DFT results

| Compound | Symmetry | System | Functional | Remark | Result |
|---|---|---|---|---|---|
| CaAgVO4 | Pnma | window: 120 400 | DFT (r2SCAN) | - | Raman shift of the strongest line from 120 to 400 cm⁻¹ 388 cm^-1; absolute Raman efficiency of the dominant line in the 120–400 cm⁻¹ window 256.4 10⁻⁹ per cm and steradian; total Raman efficiency S_tot in the 120–400 cm⁻¹ window without LO lines 690.0 10⁻⁹ per cm and steradian; peak area of the strongest Raman mode in the 120–400 cm⁻¹ region normalized to the area of the entire spectrum 14 %; maximum phonon frequency ω_max at the Gamma point (no NAC) 896 cm^-1 |
| Y2O2Se (yttrium oxyselenide) | P-3m1 | - | r2SCAN+rVV10 | with a line 70% as strong at 258 cm⁻¹ | Raman shift of the strongest line from 120 to 400 cm⁻¹ 141 cm^-1 |
| Ti3SnO8 | P2 | - | DFT (r2SCAN) | with a line 72% as strong at 329 cm⁻¹ | Raman shift of the strongest line from 120 to 400 cm⁻¹ 317 cm^-1 |
| CsSb2F7 | C2/c | - | r2SCAN+rVV10 | with a line 96% as strong at 308 cm⁻¹ | Raman shift of the strongest line from 120 to 400 cm⁻¹ 127 cm^-1 |